At the rVV10 level, Pt1 S8 Sn2 V1 (Cm) shows an enthalpy of formation of -0.6 eV atom⁻¹.
According to r²SCAN+rVV10, Ni2 Y1 Zn1 (Pmma) has an enthalpy of formation of -0.4 eV atom⁻¹.
According to r²SCAN+D3(BJ)-ATM+SOC, Ga2 S1 Se1 Te1 (Cm) (remark: doubtful: it includes the strain energy of another functional's geometry) has an enthalpy of formation of -0.6 eV atom⁻¹.
According to rMS-RPBEl, Ba1 O3 Sb1 (R-3) has an enthalpy of formation of -1.9 eV atom⁻¹.
According to r2SCAN, zinc orthosilicate (Zn2SiO4) (R-3) has an enthalpy of formation of -2.3 eV atom⁻¹. Experimentally, it has a formation enthalpy of -1636.7 kJ/mol (298 K).
At the PBEsol level, Mg3SnSTeSe2 (Cm) shows an enthalpy of formation of -0.9 eV atom⁻¹.
At the OFR2 level, Pd2Si (P-62m) shows an enthalpy of formation of -0.7 eV atom⁻¹. In experiments on Pd2Si (P-62m), the formation enthalpy is -240.2 kJ/mol.
According to PBEsol, Ba3 Pt3 Sr1 (R-3) has an enthalpy of formation of -0.6 eV atom⁻¹.
According to PBEsol, Al2 Mo1 Ti3 (P-3m1) has an enthalpy of formation of -0.4 eV atom⁻¹.
At the PBEsol level, Ca2ZnO3 (Cmc21) shows an enthalpy of formation of -2.4 eV atom⁻¹.
At the PBEsol level, ordered AlP0.8As0.2 (Cm) shows an enthalpy of formation of -0.5 eV atom⁻¹.
At the PBEsol level, Cd1 Cu2 Ge1 S3 Se1 (Cm) shows an enthalpy of formation of -0.4 eV atom⁻¹.
At the HSE06 level, Cs2 Pd1 Te2 (Immm) shows an enthalpy of formation of -1.0 eV atom⁻¹.
According to HSE06, As1 In1 P2 Se6 (P2_1) has an enthalpy of formation of -0.2 eV atom⁻¹.
According to r2SCAN, C7 Hf3 Ta4 (R-3m) has an enthalpy of formation of -0.9 eV atom⁻¹.
According to SevenNet-0 (machine-learned potential), Co3 Ni1 Rh2 (P3m1) has an enthalpy of formation of 0.1 eV atom⁻¹.
At the r2SCAN level, Al1 Y4 Zn5 (Amm2) shows an enthalpy of formation of -0.4 eV atom⁻¹.
According to r2SCAN, Ce1 Cu1 O1 Te1 (P4/nmm) (remark: doubtful: it includes the strain energy of another functional's geometry) has an enthalpy of formation of -2.0 eV atom⁻¹.
At the HSE06 level, Ta9V3Nb2 (P1) shows an enthalpy of formation of 0.0 eV atom⁻¹.
At the PBEsol level, As2 In3 P1 (Imm2) shows an enthalpy of formation of -0.2 eV atom⁻¹.
According to HSE06, Hf1 P2 Sc1 (R-3m) (remark: doubtful: it includes the strain energy of another functional's geometry) has an enthalpy of formation of -1.6 eV atom⁻¹.
At the r²SCAN+D3(BJ) level, B4Te3SeS4 (P1) shows an enthalpy of formation of -0.2 eV atom⁻¹.
At the PBEsol level, Bi1 Ge2 Sb1 Se5 (Cm) shows an enthalpy of formation of -0.2 eV atom⁻¹.
At the N12 level, Cd3 Sc6 Si1 Zn2 (Amm2) (remark: doubtful: it includes the strain energy of another functional's geometry) shows an enthalpy of formation of -0.3 eV atom⁻¹.
According to PBEsol, ordered Mg0.5Hg0.5Se (Pna2_1) has an enthalpy of formation of -0.7 eV atom⁻¹.
According to r2SCAN, Fe4 Nb1 Ti1 (P-3m1) (remark: doubtful: it includes the strain energy of another functional's geometry) has an enthalpy of formation of 0.0 eV atom⁻¹.
According to PBEsol, Bi1 O4 Se2 Y3 (Amm2) has an enthalpy of formation of -2.6 eV atom⁻¹.
At the r²SCAN+SOC level, LuH3 (P-3c1) shows an enthalpy of formation of -0.7 eV atom⁻¹.
At the PBEsol level, scandium sesquitelluride (Sc2Te3) (Fddd) shows an enthalpy of formation of -1.2 eV atom⁻¹.
At the r2SCAN level, Ba2 Mg1 Si2 Sr1 (Pmc2_1) shows an enthalpy of formation of -0.4 eV atom⁻¹.
According to rev-vdW-DF2, Co5 Mn3 (Pmm2) (remark: doubtful: it includes the strain energy of another functional's geometry) has an enthalpy of formation of 0.0 eV atom⁻¹.
At the MS-B86bl level, CsRb3Se12 (P1) (remark: doubtful: it includes the strain energy of another functional's geometry) shows an enthalpy of formation of -0.5 eV atom⁻¹.